Simulation summary

a-InGaZnO4 at a low density of 5.24 g/cm³, In atom (neighbours O at 2.11, 2.12, 2.12, 2.14 and 2.29 Å; nearest metal Zn at 2.93 Å), defect-free, quenched sample 1
functional: DFT-r2SCAN
remark: not checked against measurements; a learned potential made the glass
ΔEB(In 1s, initial state) with respect to the pristine-film In average: -0.05 eV